DFT results

According to DFT-PBEsol, PuIr2Si2 (space group P4/nmm) (+1.5% uniaxial strain along [110]) (remark: not the ground state) has a density of states N(E) averaged over approximately EF ± 0.2 eV of 2.124 states/eV per atom, a spin polarization ratio near the Fermi energy of 76.91 %, a max. atomic spin moment ms of 4.766 Bohr magnetons, a ΔE vs. the undeformed cell of 2.102 meV per atom and a uniaxial tensile stress (negative in compression) of 2.628 GPa. At the DFT (r2SCAN) level, ordered SrAgP0.5Sb0.5 (space group P-6m2) (at 1 GPa) shows a density of states N(E) averaged over approximately EF ± 0.2 eV of 0.012 states/eV per atom. At the DFT (r2SCAN) level, Cd3N (space group P-6m2) shows a density of states N(E) averaged over approximately EF ± 0.2 eV of 0.512 states/eV per atom and a ⟨vF⟩ of 5.064 10⁵ m/s. According to HSE03, Ti3ZrNb2GeSi2 (space group Amm2) has a density of states N(E) averaged over approximately EF ± 0.2 eV of 0.279 states/eV per atom. At the DFT (LDA) level, BaAlO3 (space group Pm-3m) (on the lattice of BaInO3) shows a density of states N(E) averaged over approximately EF ± 0.2 eV of 1.096 states/eV per atom, a G_VRH of 32.47 GPa, a VRH Young's modulus of 80.73 GPa, an elastic stiffness c11 of 76.13 GPa, an elastic stiffness c12 of 40.48 GPa and an elastic stiffness c44 of 48.49 GPa. At the DFT (LDA) level, HfZrTiTe6 (space group Cm) (-1% uniaxial strain along [010]) shows a density of states N(E) averaged over approximately EF ± 0.2 eV of 0.355 states/eV per atom. According to DFT (r2SCAN), Ni2AgSn (space group Ama2) has a density of states N(E) averaged over approximately EF ± 0.2 eV of 0.608 states/eV per atom. At the DFT (r2SCAN) level, Pd5Ni4 (space group Immm) (+2% uniaxial strain along [100]) shows a density of states N(E) averaged over approximately EF ± 0.2 eV of 0.902 states/eV per atom, a spin polarization ratio near the Fermi energy of -70.81 %, a max. atomic spin moment ms of 1.015 Bohr magnetons, a ΔE vs. the undeformed cell of 2.110 meV per atom and a uniaxial tensile stress (negative in compression) of 2.639 GPa. At the DFT-PBEsol level, MnPd2Ag (space group P4/mmm) (at 16 GPa) shows a density of states N(E) averaged over approximately EF ± 0.2 eV of 0.320 states/eV per atom, a ⟨vF⟩ of 5.842 10⁵ m/s, a spin polarization ratio near the Fermi energy of 40.82 % and a max. atomic spin moment ms of 3.872 Bohr magnetons. At the DFT (LDA) level, V3AlN (space group Cmcm) (on the lattice of V3GaN) shows a density of states N(E) averaged over approximately EF ± 0.2 eV of 0.837 states/eV per atom. According to DFT-PBEsol, LuCuP2 (space group P4/nmm) has a density of states N(E) averaged over approximately EF ± 0.2 eV of 0.228 states/eV per atom. At the DFT-PBEsol level, ZrNiGa (space group P-62m) shows a density of states N(E) averaged over approximately EF ± 0.2 eV of 0.412 states/eV per atom. At the DFT-PBEsol level, HfNbCGe (space group P-3m1) (+2.4% biaxial strain in the (11-20) plane, other dimensions held) shows a density of states N(E) averaged over approximately EF ± 0.2 eV of 0.373 states/eV per atom, a ΔE vs. the undeformed cell of 20.70 meV per atom and an average of the two in-plane principal stresses (tension taken as positive) of 9.215 GPa. At the DFT (LDA) level, IrAgZnGa (space group F-43m) shows a density of states N(E) averaged over approximately EF ± 0.2 eV of 0.376 states/eV per atom, a ⟨vF⟩ of 8.220 10⁵ m/s, a G_VRH of 43.99 GPa, a VRH Young's modulus of 122.9 GPa, an elastic stiffness c11 of 212.9 GPa and an elastic stiffness c12 of 191.2 GPa. At the mBEEF level, Pt2Si (space group P-62m) (+1.5% shear strain between [1-100] and [11-20]) shows a density of states N(E) averaged over approximately EF ± 0.2 eV of 0.202 states/eV per atom. According to DFT (r2SCAN), DyCuPb (space group F-43m) has a density of states N(E) averaged over approximately EF ± 0.2 eV of 2.563 states/eV per atom, a ⟨vF⟩ of 0.527 10⁵ m/s, a spin polarization ratio near the Fermi energy of -94.26 % and a max. atomic spin moment ms of 4.698 Bohr magnetons.